DFT results

When a Ga vacancy near the interface of Al2O3 on GaN(0001) (6.1 Å into the GaN from interface 1, the Ga face, (0001), of GaN against Al2O3, at a site bonded to 4 N) is calculated with hybrid DFT (HSE06) (remark: one site in one model; the defect moves or rebonds away from this site; not converged with the cell's size; this method missed its lab check; includes rebonding), the vertical trap level above E$_V$ of GaN, charge state +3 → +2 is 2.50 eV, the relaxation energy after the vertical transition from charge +3 to +2 is 1.50 eV, the vertical trap level above E$_V$ of GaN, charge state +2 → +3 is 0.07 eV, the relaxation energy after the vertical transition from charge +2 to +3 is 0.93 eV and the offset ΔQ of the potential energy minima in the configuration coordinate diagram, +3/+2 is 5.8 amu^½ Å.

When an Ga3≡N• dangling bond near the SiO$_2$/polar GaN interfaces (at a depth of 1.0 Å in GaN, measured from interface 2 between its N face (000$\bar{1}$) and SiO$_2$) is calculated with hybrid DFT (HSE06) (remark: one site in one model; this method failed its lab check on Si and SiC), the vertical trap level above E$_V$ of GaN, charge state 0 → -1 is 2.49 eV, the relaxation energy after the vertical transition from charge 0 to -1 is 0.81 eV, the vertical trap level above E$_V$ of GaN, charge state -1 → 0 is 0.93 eV, the relaxation energy after the vertical transition from charge -1 to 0 is 0.75 eV and the offset ΔQ of the potential energy minima in the configuration coordinate diagram, 0/-1 is 2.1 amu^½ Å.